Computed values

| crystal | case | theory | remark | shortest bond from adsorbate O to surface Si [angstrom] | largest change in C-O bond length on adsorption [angstrom] | largest adsorption-induced change in C-C bond length [angstrom] | largest change in O-H bond length on adsorption [angstrom] |
|---|---|---|---|---|---|---|---|
| EtOH adsorbed on bare β-Si3N4(10-10) | coverage 0.76 per nm², intact | r2SCAN+rVV10 | a bond of the surface opens | 1.80 | 0.082 | -0.011 | 0.010 |